At the DFT-PBEsol level, VCo4Ni3Si4 (Pm) shows a density of states within about 0.4 eV of the Fermi energy of 0.816 states/eV per atom.